Simulation summary

Calculations on SrAlInSnO6 [R3] with r²SCAN yield an average volume per atom of 12.2 Å^3/atom.
Calculations on Ca2Mn4N2AsP [Amm2] with GGA-PBEsol (remark: not the ground state) yield a heat of formation of -0.82 eV/atom.
With HISS, we obtain for Sr2CoZnO2Se2 [P3m1] (remark: not the ground state) a calculated VBM–CBM gap of 3.25 eV.
Calculations on orthorhombic Be<sub>2</sub>SbN<sub>3</sub> [Cmc2<sub>1</sub>] (at 10 GPa) with GGA-PBEsol yield an average volume per atom of 9.1 Å^3/atom.
With SevenNet-0 (machine-learned potential), we obtain for monoclinic ordered In<sub>0.25</sub>Al<sub>0.75</sub>As<sub>0.25</sub>Sb<sub>0.75</sub> [Cm] (+2% biaxial strain in the (001) plane) a strain energy of 4.828 meV per atom and a mean biaxial stress (tension positive) of 1.290 GPa.
With HSE, we obtain for hexagonal barium rhodium boride (BaRh<sub>3</sub>B<sub>2</sub>) [P6/mmm] a N(E) within ~0.2 eV of E<sub>F</sub> of 0.232 states/eV per atom.
With PET-OMAD-S (machine-learned potential), we obtain for orthorhombic scandium germanide (ScGe) [Cmcm] (+1.5% shear strain between [001] and [100]) (remark: without LO-TO splitting) an ω<sub>max</sub>(Γ) of 272 1/cm.
Calculations on rhombohedral scandium gallium oxide (ScGaO<sub>3</sub>) [R32] with TASK (remark: doubtful) yield an effective mass of electrons of 1.23 m₀.